{"formula": "Pb4CdTe5", "sg": "C2/m", "xc": "HSE06", "average distance from the Cd site to its 6 nearest neighbors [Å]": 3.094}